{"compound": "YNiGa3", "space_group": "Pnma", "method": "r²SCAN", "absorptive part of the interband relative permittivity at 3 eV": 18, "absorptive part of the interband relative permittivity at 5 eV": 9.4}
{"compound": "Sn3Mg4", "space_group": "Immm", "method": "r²SCAN", "bare conduction-electron plasma energy Ep [eV]": 7.68, "smallest principal value of unscreened ħω_p [eV]": 6.65, "energy of the lowest plasmon mode [eV]": 12.69, "Q_LSP (−ε′/ε″) at 633 nm": 0.13, "percentage of solar radiation absorbed by an opaque slab [%]": 22, "luminous transmittance T_lum for a 10 nm thin film [%]": 12}